First-principles data

| formula | space group | case | method | remark | result |
|---|---|---|---|---|---|
| Mg2W3O8 | P63mc | temperature: 300 | Boltzmann equation in r2SCAN+U | - | mean lattice thermal conductivity in r2SCAN+U at 300 K 19.5 W/(m K); lattice thermal conductivity in its worst direction at 300 K by the Boltzmann equation in r2SCAN+U 11.38 W/(m K); ratio of the best direction's lattice thermal conductivity to the worst's at 300 K by the Boltzmann equation in r2SCAN+U 2.08; mean width of the phonons, as a share of their frequency, at 300 K by the Boltzmann equation in r2SCAN+U 0.80 %; share of the lattice thermal conductivity that is tunnelling between modes at 300 K by the Boltzmann equation in r2SCAN+U 1.51 % |
| WMo3O6 | R3, No. 146 | temperature: 300 | Boltzmann equation in r2SCAN+U | without scattering by spins | mean lattice thermal conductivity in r2SCAN+U at 300 K 18.8 W/(m K); lattice thermal conductivity in its worst direction at 300 K by the Boltzmann equation in r2SCAN+U 14.21 W/(m K); ratio of the best direction's lattice thermal conductivity to the worst's at 300 K by the Boltzmann equation in r2SCAN+U 1.97 |
| MgNiO3 | R-3, No. 148 | temperature: 300 | Boltzmann equation in r2SCAN+U | - | mean lattice thermal conductivity in r2SCAN+U at 300 K 24.5 W/(m K); lattice thermal conductivity in its worst direction at 300 K by the Boltzmann equation in r2SCAN+U 18.81 W/(m K); ratio of the best direction's lattice thermal conductivity to the worst's at 300 K by the Boltzmann equation in r2SCAN+U 1.45; mean width of the phonons, as a share of their frequency, at 300 K by the Boltzmann equation in r2SCAN+U 0.72 %; share of the lattice thermal conductivity that is tunnelling between modes at 300 K by the Boltzmann equation in r2SCAN+U 1.07 % |
| CuMnPt2O6 | Cmmm, No. 65 | temperature: 300 | Boltzmann equation in r2SCAN+U | without scattering by spins | mean lattice thermal conductivity in r2SCAN+U at 300 K 22.9 W/(m K); lattice thermal conductivity in its worst direction at 300 K by the Boltzmann equation in r2SCAN+U 14.91 W/(m K); ratio of the best direction's lattice thermal conductivity to the worst's at 300 K by the Boltzmann equation in r2SCAN+U 2.19 |